First-principles data

crystal; symmetry; theory; energy above hull [meV/atom]; cohesive energy [eV/atom]; density [g/cm³]; formation energy with spin-orbit coupling [eV/atom]
PbTi4(PO4)6; R-3, #148; r2SCAN; 0.0; 5.86; 3.52; -2.706